Calculated properties

* gas-phase dissociative ionization e⁻ + TiCl3(NHtBu) → TiCl3 + NHtBu⁺ (rearranged) + 2 e⁻: r²SCAN-D4//ωB97X-D3(BJ) (remark: not checked against measurements) thermochemical threshold energy at 0 K 8.47 eV
* ionizing collision of an electron with a free C3H6 molecule producing CH3CCH2 + H⁺ + 2e, parent molecule: propene: CCSD(T)//ωB97X-D3(BJ) thermochemical threshold energy at 0 K 18.17 eV
* the gas-phase dissociative electron attachment e⁻ + Mo(C6H6)(CO)2 → Mo(CO)2⁻ + C6H6: ωB97M-V//ωB97X-D3(BJ) (remark: not checked against measurements) thermochemical threshold energy at 0 K 1.87 eV
* gas-phase ion-pair formation e⁻ + ScCl2(NHMe) → ScCl(NHMe)⁺ + Cl⁻ + e⁻: ωB97M-V//ωB97X-D3(BJ) (remark: not checked against measurements) thermochemical threshold energy at 0 K 7.96 eV
* the gas-phase ion-pair formation e⁻ + MoH(CO)4 → MoH(CO)3⁻ + CO⁺ + e⁻: B2GP-PLYP-D3(BJ)//ωB97X-D3(BJ) (remark: not checked against measurements) thermochemical threshold energy at 0 K 12.44 eV
* the gas-phase dissociative electron attachment e⁻ + Cu(CO)2 → Cu(CO)⁻ (as loosely held pieces) + CO: ωB97M-V//ωB97X-D3(BJ) (remark: not checked against measurements; a ground state's spin is unsure) thermochemical threshold energy at 0 K 0.18 eV
* gas-phase ion-pair formation e⁻ + SnCl2(NCMe) → SnCl2⁻ + MeCN⁺ + e⁻, NCMe: acetonitrile: B2GP-PLYP-D3(BJ)//ωB97X-D3(BJ) (remark: not checked against measurements) thermochemical threshold energy at 0 K 11.13 eV
* gas-phase ion-pair formation e⁻ + MgCpH → MgH⁺ + Cp⁻ + e⁻: B2GP-PLYP-D3(BJ)//ωB97X-D3(BJ) (remark: not checked against measurements) thermochemical threshold energy at 0 K 8.83 eV
* the gas-phase dissociative electron attachment e⁻ + Lu(OH)2 → Lu(OH) + OH⁻: ωB97M-V//ωB97X-D3(BJ) (remark: not checked against measurements) thermochemical threshold energy at 0 K 2.66 eV
* gas-phase DEA pathway from AlH(OSiH3) to the fragment anion SiH3O⁻ and its neutral counterpart AlH: B2GP-PLYP-D3(BJ)//ωB97X-D3(BJ) (remark: not checked against measurements) thermochemical threshold energy at 0 K 1.22 eV
* gas-phase dissociative ionization e⁻ + ZnMe(StBu) → Zn(StBu)⁺ + CH3 + 2 e⁻: ωB97M-V//ωB97X-D3(BJ) (remark: not checked against measurements) thermochemical threshold energy at 0 K 10.64 eV
* ionizing collision of an electron with a free SiBrI molecule producing SiI + Br⁺ + 2e: CCSD(T)//ωB97X-D3(BJ) (remark: not checked against measurements) thermochemical threshold energy at 0 K 15.21 eV
* Cl-atom loss on electron ionization of gaseous ZrFCl2 (products: ZrFCl⁺ + Cl + 2 e⁻): ωB97M-V//ωB97X-D3(BJ) (remark: not checked against measurements) thermochemical threshold energy at 0 K 12.50 eV
* the gas-phase dissociative ionization e⁻ + HNMe2 → NMe2⁺ + H + 2 e⁻, parent molecule: dimethylamine: CCSD(T)//ωB97X-D3(BJ) (remark: a ground state's spin is unsure; the ion is taken intact, though it has a lower isomer) thermochemical threshold energy at 0 K 12.90 eV
* gas-phase negative ion formation via e⁻ + GeHI2 → GeI2 + H⁻: CCSD(T)//ωB97X-D3(BJ) (remark: not checked against measurements) thermochemical threshold energy at 0 K 0.78 eV
* gas-phase ion-pair formation e⁻ + Ti(NH2)2(NMe2) → Ti(NH2)2⁺ + NMe2⁻ + e⁻: B2GP-PLYP-D3(BJ)//ωB97X-D3(BJ) (remark: not checked against measurements) thermochemical threshold energy at 0 K 9.55 eV
* gas-phase DEA reaction TeO2Cl2 + e⁻ → TeOCl2⁻ + O: PBE0-D3(BJ)//ωB97X-D3(BJ) (remark: not checked against measurements) thermochemical threshold energy at 0 K -0.87 eV
* gas-phase DEA reaction RuO2F2 + e⁻ → RuO2F⁻ + F: r²SCAN-D4//ωB97X-D3(BJ) (remark: not checked against measurements) thermochemical threshold energy at 0 K 0.61 eV
* gas-phase ion-pair formation e⁻ + GaMe(SH) → GaMe⁺ + SH⁻ + e⁻: B2GP-PLYP-D3(BJ)//ωB97X-D3(BJ) (remark: not checked against measurements) thermochemical threshold energy at 0 K 7.63 eV
* the gas-phase dissociative electron attachment e⁻ + Al(vinyl)3 → Al(vinyl)2 + C2H3⁻: PBE0-D3(BJ)//ωB97X-D3(BJ) (remark: not checked against measurements) thermochemical threshold energy at 0 K 3.24 eV
* ion-pair production in the gas phase (e + RuI2(CO) → RuI(CO)⁺ + I⁻ + e): CCSD(T)//ωB97X-D3(BJ) (remark: not checked against measurements) thermochemical threshold energy at 0 K 7.55 eV
* gas-phase dissociative electron attachment e⁻ + SbH2Ph → SbH2 + Ph⁻: B2GP-PLYP-D3(BJ)//ωB97X-D3(BJ) (remark: not checked against measurements) thermochemical threshold energy at 0 K 1.80 eV
* gas-phase negative ion formation via e⁻ + SnCl2(NH2)2 → SnCl(NH2)2 + Cl⁻: r²SCAN-D4//ωB97X-D3(BJ) (remark: not checked against measurements) thermochemical threshold energy at 0 K 0.07 eV
* gas-phase TaCl5⁺ production via e⁻ + TaCl5(AsH3) → TaCl5⁺ + AsH3 + 2e⁻: B2GP-PLYP-D3(BJ)//ωB97X-D3(BJ) (remark: not checked against measurements) thermochemical threshold energy at 0 K 10.91 eV
* the gas-phase ion-pair formation e⁻ + PbOCl → PbCl⁺ + O⁻ + e⁻: ωB97M-V//ωB97X-D3(BJ) (remark: not checked against measurements) thermochemical threshold energy at 0 K 8.59 eV
* ionizing collision of an electron with a free ZrClBr3 molecule producing ZrClBr2 + Br⁺ + 2e: r²SCAN-D4//ωB97X-D3(BJ) (remark: not checked against measurements) thermochemical threshold energy at 0 K 16.10 eV
* gas-phase dissociative electron attachment e⁻ + SiMe3(OEt) → SiMe2(OEt) + CH3⁻: ωB97M-V//ωB97X-D3(BJ) (remark: not checked against measurements) thermochemical threshold energy at 0 K 4.01 eV
* gas-phase dissociative ionization e⁻ + GeMeF3 → GeMeF2 + F⁺ + 2 e⁻: B2GP-PLYP-D3(BJ)//ωB97X-D3(BJ) (remark: not checked against measurements) thermochemical threshold energy at 0 K 22.90 eV
* gas-phase dissociative ionization e⁻ + MoCl4(PMe3) → MoCl3(PMe3) + Cl⁺ + 2 e⁻: PBE0-D3(BJ)//ωB97X-D3(BJ) (remark: not checked against measurements; a ground state's spin is unsure) thermochemical threshold energy at 0 K 16.36 eV
* the gas-phase dissociative ionization e⁻ + Mo(iPrCp) → Mo + iPrCp⁺ (rearranged) + 2 e⁻: B2GP-PLYP-D3(BJ)//ωB97X-D3(BJ) (remark: not checked against measurements) thermochemical threshold energy at 0 K 9.45 eV
* gas-phase dissociative ionization e⁻ + GaMe2(NHtBu) → GaMe2 + NHtBu⁺ (rearranged) + 2 e⁻: PBE0-D3(BJ)//ωB97X-D3(BJ) (remark: not checked against measurements) thermochemical threshold energy at 0 K 8.49 eV
* the gas-phase dissociative ionization e⁻ + Al(MeCp) → Al + MeCp⁺ + 2 e⁻: CCSD(T)//ωB97X-D3(BJ) (remark: not checked against measurements; a ground state's spin is unsure) thermochemical threshold energy at 0 K 12.02 eV